{"compound": "TaBr5 adsorbed on the CH3-precovered Si-terminated TaSi2(10-12) surface (6.5 CH3/nm²)", "system": "1.53 nm² cell", "method": "rev-vdW-DF2", "remark": "the surface itself rearranges", "longest Ta-Br bond length within the adsorbate [Å]": 2.52}